Computed values

1. tetragonal SnO2 (P42/mnm) with 6.25% of the Sn atoms replaced by Mo (1.7×10²¹ cm⁻³), neutral dopants arranged periodically, fixed undoped r2SCAN cell, without spin-orbit interaction: HSE06 on r2SCAN geometries (remark: not checked against measurements) mean energy of the lowest minority-spin Mo d level in the conduction band (above the valence band edge) 5.08 eV, bottom of the lowest minority-spin Mo d level in the conduction band (above the valence band edge) 4.94 eV, top of the lowest minority-spin Mo d level in the conduction band (above the valence band edge) 5.18 eV, filling of the lowest minority-spin Mo d level in the conduction band 0.0 %, share on Mo of the lowest minority-spin Mo d level in the conduction band 76 %